Calculations on the Ba3SrNb2O9(10-14) surface (P63/m) with G0W0@r²SCAN, with the vacuum from r²SCAN yield an ionisation energy by G0W0 of 6.71 eV and an electron affinity by G0W0 of 0.94 eV. With r²SCAN+rVV10, we obtain for Gd3MgO (Pm-3m) an elongation of the equilibrium shape of 1, a flatness of the equilibrium shape of 1, a share of the equilibrium shape on its main form of face of 44 %, a mean surface energy of the equilibrium shape of 1.118 J/m², a formation energy of a 5 nm particle of -1.070 eV per atom and a sphericity of the equilibrium shape of 0.95. With r2SCAN, we obtain for PuPt2 (Fd-3m) (remark: the magnetic order is undecided) a largest atomic moment of 5.04 μB, a magnetisation of 1.06 T and a size of the spin polarisation at Fermi level of 52 %. With r2SCAN, we obtain for Hf36Si17C18Sb (P-6m2) a formation energy of -0.8 eV per atom. With r2SCAN, we obtain for Ag2CdSnTeSe3 (Cm) (temperature: 300, doping: 20) a ratio of the best axis's peak power factor with electrons at 300 K to the worst axis's at that doping of 1.0, a complexity factor with 10²⁰ holes per cm³ at 300 K of 1.9, a ratio of the best axis's peak power factor with holes at 300 K to the worst axis's at that doping of 12.7 and a two-signed Seebeck coefficient at 300 K of -25 μV/K. With PBEsol, we obtain for the B20 CoSi(100) surface (spin polarization neglected) a surface energy of 2.3 J/m². With r2SCAN, we obtain for the (201) surface of Tm3HfN4 (Cmmm) a surface energy of 1.4 J/m². Calculations on GaZr7Mo8O32 (C2) with r²SCAN+U yield a volume of 11 Å³ per atom. With HSE06, we obtain for Sr7CaTi6Ir2O24 (P2) a formation energy of -2.9 eV per atom. Calculations on the (10-11) surface of C40 NbSi2 (P6222) with the study of adsorption in BEEF-vdW (on RPBE's structures) yield a spread of the adsorption energy of O over BEEF-vdW's ensemble of 0.37 eV. With r2SCAN, we obtain for Sc5TiN6 (P-1) (spin polarization neglected) a density of 4.50 g/cm³, a cohesive energy of 6.60 eV/atom and a states at Fermi level of 0.156 per eV per atom. With r2SCAN, we obtain for the CeRhSi3(101) surface (I4mm) a surface energy of 1.4 J/m². With r²SCAN+rVV10, against HSE06's band edges, we obtain for a H interstitial defect (H_i) in LiCaSb (Pnma) a defect's deepest level, from the nearer band edge of 0.02 eV, a defect's donor level, below the conduction-band bottom of 1.15 eV, a defect's acceptor level, above the valence-band top of 0.02 eV and a formation energy of interstitial H⁺ at the valence-band top of 1.51 eV. Calculations on YAl7V24O72 (P-1) with HSE06 yield a computed band gap of 3.9 eV. With r²SCAN+rVV10, we obtain for Zn2GeTe4 (I-4) a volume of 30 Å³ per atom. With r2SCAN, we obtain for the (111) surface of Co2TaAl (Fm-3m) a surface energy of 3.1 J/m². Calculations on the (001) surface of Zr2Rh3Pd3 (Pmmm) (sites: 2) with RPA, on RPBE's structures yield an adsorption energy of CO in the RPA of -1.52 eV. With r2SCAN, we obtain for the Sc12Cu5In(111) surface (Immm) a work function of 3.6 eV. Calculations on Sc2Ge2O7 (Fd-3m) with HSE06 yield a computed band gap of 5.6 eV. With r2SCAN, we obtain for Al2SbP (P-4m2) a bulk modulus of 70 GPa. Calculations on BeGeN2 (Pca21) with a fit to the RPA's screening (on r²SCAN's bands) yield an inverse range of the screening of 1.46 Å⁻¹. With r2SCAN, we obtain for V6GaBi (Pm-3) a formation energy of -0.1 eV per atom. With r2SCAN, we obtain for HgCd2Te3 (Cc) an energy of the cheapest swap of two unlike atoms of -0.01 eV. Calculations on a Cl interstitial defect (Cl_i) in ferroelectric BaAl2O4 with the study of a defect (r²SCAN, against HSE06's band edges, with one trapped carrier's self-interaction removed) yield a defect's formation energy in mid-gap, under the growth that favours it of 1.11 eV and an interstitial's formation energy in mid-gap, from its element of -0.56 eV.